First-principles data

Ba<sub>2</sub>SnSe<sub>3</sub>F<sub>2</sub> (No. 62) | r²SCAN+rVV10 | elastic constant (C44): 24.7 GPa | elastic constant (C55): 18.8 GPa | elastic constant (C66): 28.8 GPa
BiInSe<sub>3</sub> (No. 36) | r²SCAN+rVV10 (remark: elastically unstable) | elastic constant (C11): 96.7 GPa | elastic constant (C12): 22.1 GPa | elastic constant (C13): 30.2 GPa | elastic constant (C22): 35.4 GPa | elastic constant (C23): 4.9 GPa | elastic constant (C33): 61.6 GPa
MgMnP<sub>2</sub>O<sub>7</sub> (No. 14) | r²SCAN+U | elastic constant (C44): 52.0 GPa | elastic constant (C55): 58.9 GPa | elastic constant (C66): 68.7 GPa | elastic constant (C15): -15.3 GPa | elastic constant (C25): -20.1 GPa | elastic constant (C35): 8.8 GPa
C<sub>7</sub>H<sub>7</sub>NO<sub>3</sub> (No. 2) | r²SCAN+rVV10 | elastic constant (C45): -0.5 GPa | elastic constant (C46): 1.0 GPa | elastic constant (C56): -3.1 GPa